Simulation summary

bare β-Ga2O3(010), N atom (in H8NSi3; bonded to 3 Si, and to Ga of the surface) of reacted trisilylamine (split into H8NSi3 (on Ga and O) and H (on Ga)), coverage 0.73 per nm²
functional: r2SCAN+rVV10
remark: the surface is metastable, as it has a lower form; other products may be lower
shortest bond length N-Si: 1.78 Å
longest bond length N-Si: 1.84 Å
bond length N-Ga (to the surface): 2.10 Å
height above the adsorbate-free surface's top heavy atom: 1.7 Å

β-Si3N4 (0001) surface without adsorbates, surface N atom (bonded to 2 Si, and to C and Mo of the adsorbate; 0.3 Å below the adsorbate-free surface's top heavy atom) beside reacted Mo(CO)6 (split into C5MoO5 (on N and Si) and CO (on N and Si)), coverage = 0.67/nm2
functional: r2SCAN+rVV10
remark: the surface is metastable, as it has a lower form; other products may be lower
shortest bond length N-Si: 1.80 Å
longest bond length N-Si: 1.82 Å
bond length N-C (to the adsorbate): 1.44 Å
bond length N-Mo (to the adsorbate): 2.33 Å